With PET-OMAD-S (machine-learned potential), we obtain for AlGa3P2As2 in P-1 a heat of formation of -0.23 eV/atom.
Calculations on orthorhombic Al3Ga3Mn2 in C222, orthorhombic with r²SCAN yield a net magnetization of 0.71 Bohr magnetons per atom.
Calculations on a neutral P vacancy (next to 4 In) in In3GaP3As in Amm2 (32-atom cell, from the pure elements) with PET-OMat-S (machine-learned potential) yield an E_form of 1.89 eV.
Calculations on the (110) surface of AlCu2Mn Heusler alloy (4.1 Å thick film) with r²SCAN (remark: doubtful) yield a near-EF spin polarization of -16.18 %.
Calculations on the Zn_Ag defect (next to 1 Ag and 11 Pt) in orthorhombic Ag3Pt13 in Amm2, orthorhombic (sublattice concentration 1/6) with GGA-PBEsol yield a near-Fermi-level density of states (DOS, window half-width ≈ 0.4 eV) of 1.157 states/eV per atom.
Calculations on the Fe_Cr defect in cubic Cr4MoPt in F-43m, cubic (sublattice concentration 1/16) with HSE (remark: doubtful: the cell isn't fully relaxed) yield a near-Fermi-level density of states (DOS, window half-width ≈ 0.4 eV) of 0.662 states/eV per atom.
With r²SCAN+rVV10, we obtain for the Hg_Ag defect (5-fold site) in triclinic silver dimolybdate (sublattice concentration 1/8) (remark: doubtful) a cell spin magnetic moment of 1 Bohr magnetons.
With GGA-PBEsol, we obtain for a neutral Ga-on-In antisite (next to 3 As and 1 Sb) in In2Ga3AsSb4 in Cm (30-atom cell) a calculated HOMO-LUMO gap of 0.000 eV.
Calculations on a sheet of BiRhBr6 with vdW-DF2 yield a valence band maximum below the vacuum level of 6.71 eV.
With r²SCAN, we obtain for RuPt7Al8 in Pm-3m (remark: doubtful) a near-Fermi-level density of states (DOS, window half-width ≈ 0.4 eV) of 0.377 states/eV per atom and a RuAl–PtAl mixing energy (Pm-3m endmembers as reference) of -19.34 meV/atom.
With HSE, we obtain for orthorhombic CaS4Sr3 in Cmmm, orthorhombic a bulk modulus of 53 GPa.
With HSE, we obtain for the Bi_Sn defect in monoclinic F8Sn2Zr in C2/m, monoclinic (sublattice concentration 1/6) a calculated HOMO-LUMO gap of 2.194 eV and a cell spin magnetic moment of 1 Bohr magnetons.
With rev-vdW-DF2, we obtain for the (100) surface of tetragonal Pt7Sb2Sn in I4/mmm, tetragonal (5.9 Å thick film) a near-Fermi-level density of states (DOS, window half-width ≈ 0.2 eV) of 0.771 states/eV per atom.
With r²SCAN+SOC, we obtain for orthorhombic Au2CuPd5 in Pbam, orthorhombic a near-Fermi-level density of states (DOS, window half-width ≈ 0.4 eV) of 0.993 states/eV per atom.
Calculations on the (10-10) surface of stage-1 C6Li (7.5 Å thick film) with DFT-LDA yield a near-Fermi-level density of states (DOS, window half-width ≈ 0.2 eV) of 0.320 states/eV per atom.
With SevenNet-l3i5 (machine-learned potential), we obtain for the neutral In_Al defect (site 2 of 3) in tetragonal Al5In in P4/mmm, tetragonal (supercell of 54 atoms, under indium-rich conditions) an E_form of 0.61 eV.
Calculations on the neutral V_O defect (next to 1 Hf and 2 Sn) in tetragonal HfO4Sn in P-421m, tetragonal (24-atom cell, chemical potentials of the pure elements) with SCAN (remark: doubtful: it includes the strain energy of another functional's geometry) yield an E_form of 4.94 eV.
Calculations on a neutral Sn-on-Pt antisite in PtSnS in Pca21 (24-atom cell) with r²SCAN yield an average outward displacement of the defect's nearest neighbors of 0.129 Å and a maximum displacement of a host atom from its unrelaxed position of 0.178 Å.
With GGA-PBEsol, we obtain for the (100) surface of ScRhPtSn in I-4m2 (4.2 Å film) a near-Fermi-level density of states (DOS, window half-width ≈ 0.2 eV) of 0.477 states/eV per atom.
With r²SCAN, we obtain for hexagonal IrRh2Sc3Sn3 in P-62m, hexagonal a heat of formation of -0.88 eV/atom.
With HSE, we obtain for the neutral H_i defect in tetragonal Ge3Ir4MgSr2 in P-4m2, tetragonal (30-site supercell) a near-Fermi-level density of states (DOS, window half-width ≈ 0.4 eV) of 0.289 states/eV per atom.
With r²SCAN+D3(BJ), we obtain for the As_S defect (site 2 of 3) in trigonal Hf3S3Se7Sn2 in P3m1, trigonal (sublattice concentration 1/9) a lattice constant a of 3.747 Å, a c lattice constant of 30.47 Å, an average nearest-neighbor distance at the 3-coordinate dopant site of 2.646 Å and a relative change in volume per atom of -0.508 %.
Calculations on the neutral V_Co defect in cubic CoGa3Sc in Pm-3m, cubic (30-atom cell, chemical potentials of the pure elements) with GGA-PBEsol yield an E_form of 1.70 eV.
Calculations on the Co_V defect (site 1 of 3) in monoclinic pentavanadium octasulfide in C2/m, monoclinic (sublattice concentration 1/10) with GGA-PBEsol (remark: doubtful: the moment doesn't fit the electron count, so bands are partly filled on this k-mesh) yield a near-Fermi-level density of states (DOS, window half-width ≈ 0.4 eV) of 0.699 states/eV per atom, a near-EF spin polarization of 11.60 %, a cell spin magnetic moment of 2.449 Bohr magnetons and a largest on-site spin moment of 1.291 Bohr magnetons.
Calculations on the neutral Al_Ti defect in rhombohedral AgAl3Ti in R3m, rhombohedral (35-site supercell) with SOGGA11 yield a near-Fermi-level density of states (DOS, window half-width ≈ 0.4 eV) of 0.497 states/eV per atom.
Calculations on SnGe3 in Imm2 with HSE (remark: doubtful: it includes the strain energy of another functional's geometry) yield a heat of formation of 0.08 eV/atom.
With HSE, we obtain for the Si_Al defect (4-fold site) in hexagonal Al5Ba3SnSr2 in P-6m2, hexagonal (sublattice concentration 1/20) a near-Fermi-level density of states (DOS, window half-width ≈ 0.4 eV) of 0.295 states/eV per atom.
Calculations on the Sn_As defect in tetragonal AsIn2La5 in I4/mcm, tetragonal (sublattice concentration 1/4) with HSE yield a near-Fermi-level density of states (DOS, window half-width ≈ 0.4 eV) of 0.750 states/eV per atom.
With GGA-PBEsol, we obtain for triclinic Al7InPt6Si in P1, triclinic a cell volume per atom of 16.2 Å3/atom.
Calculations on the neutral V_Sn defect in monoclinic PdSe4Sn in C2/m, monoclinic (36-site supercell) with HSEsol yield a calculated largest Eg near the Fermi energy of 0.458 eV and a calculated HOMO-LUMO gap of 0.458 eV.
Calculations on Ti3W5O16 in P1 with r²SCAN yield a crystal density of 9.058 g/cm³, a mean nearest-neighbour distance of 1.990 Å, a lattice constant a of 6.383 Å, a b-axis length of 6.769 Å, a c lattice constant of 6.823 Å and an avg. distance from Ti to its 7 NNs of 2.052 Å.
Calculations on monoclinic As2BiIn4N in Cm, monoclinic with r²SCAN yield a lattice constant a of 7.236 Å, a b-axis length of 4.192 Å, a c lattice constant of 14.29 Å, a crystal density of 6.377 g/cm³, a mean nearest-neighbour distance of 2.508 Å and an avg. distance from Bi to its 4 NNs of 2.880 Å.